| Formula | Symmetry | System | Theory | Remark | Result |
|---|---|---|---|---|---|
| Si–O bond cleavage in Si(OH)2F-OSiH3 (a cluster model of SiO2) by HF in aqueous solution | - | explicit solvation by 6 further H2O, 1 mol dm⁻³ etchant, by an associative mechanism | ωB97M-V/C-PCM//B3LYP-D4 | this method missed its lab check | effective activation Gibbs energy at 25 °C (maximum rise above the lowest preceding minimum, reactants included) 45.6 kJ mol⁻¹; log10 of the Eyring rate constant per bond (s⁻¹) at 25 °C and 1 M etchant 4.8 |
| bare Ta(110) slab | - | Mo atom (bonded to 5 Cl, and to 4 Ta of the surface) of intact adsorbed MoCl5, adsorbed at an areal density of 0.81/nm² | r²SCAN on r²SCAN+rVV10 geometries | at best metastable, as a reacted form is lower | ground-state q_Bader(Mo) 0.68 e; Bader charge on Mo in the core-hole state, including the charge of the hole 0.34 e; increase in the adsorbate's Bader electron population with the core hole (an overestimate of the charge transfer) 1.21 |
| Ni | Fm-3m | P trapped at a vacancy, ferromagnetic, P next to 12 Ni | RPBE | - | d_min(P-Ni) 2.49 Å; off-centre distance of phosphorus from the closest ideal nickel site (vacated) 0.00 Å |
| 3C-SiC | F-43m | B on C's site next to a vacancy of C, 3C polytype, charge 0, spin 1/2, about Cs symmetry, nucleus: Si with 2 C at 1.86 to 1.87 Å and 1 B at 1.92 Å, 3.0 Å from the atom with the most spin | r²SCAN on HSE06 geometries | the isotropic part lacks core polarization | isotropic hyperfine constant a(²⁹Si) -116 MHz; ²⁹Si anisotropic HFCC A_aniso (A∥ = A_iso + 2A_aniso) -13.4 MHz |
| monoclinic hafnia | - | complex formed by a nitrogen-on-oxygen substitution and interstitial copper (N_O–Cu_i), charge 0, on the O site with 4 Hf at 2.14 to 2.25 Å, atom: N with 1 Cu at 1.92 Å and 4 Hf at 2.16 to 2.27 Å, part of the defect | r2SCAN | - | N Bader charge q (ground state) -1.66 e |
| rutile GeO2 (P42/mnm) with Nb/(Nb+Ge) = 6.25% (2.2×10²¹ cm⁻³) | - | neutral dopants in a periodic supercell, undoped r2SCAN lattice parameters, without SOC | TASK on r²SCAN geometries | not checked against measurements | calculated average energy of the spin-majority Nb d gap state, referenced to the valence-band maximum 2.81 eV; calculated bottom of the majority-spin Nb d level in the gap, above the valence band edge 2.72 eV; calculated upper edge of the majority-spin Nb d in-gap level relative to the VBM 2.88 eV; filling of the majority-spin Nb d level in the gap 100 %; Nb contribution to the Nb d level within the band gap, majority-spin channel 80 % |
| Ag2Ca | Imma, orthorhombic | (011) single crystal, transport along [100], fully diffuse surface scattering (p = 0) | r²SCAN + a Boltzmann size-effect model | not checked against measurements; its bulk resistivity comes from a calculation that missed its lab check | line resistivity at 295 K (5 nm CD, aspect ratio 1) 23.6 μΩ-cm; line resistivity at 295 K (10 nm CD, aspect ratio 1) 14.7 μΩ-cm; line resistivity at 295 K (20 nm CD, aspect ratio 1) 10.2 μΩ-cm |
| hydroxylated α-cristobalite SiO2(101) (single silanols, 4.9 OH/nm²) | - | band of the O-H stretch of OH bonded to Ge (one mode per cell) at the reacting site after the step Ge-O-H* + HfCl4 → Ge-O-HfCl3* + HCl (earlier: GeCl4 binds at O-H and loses Cl as HCl, then H2O replaces the grafted group's Cl with OH, releasing HCl (three times)), lateral cell size 1.6 nm² | PBEsol | the product may have lower forms | mean bond distance of the stretching bonds 0.977 Å |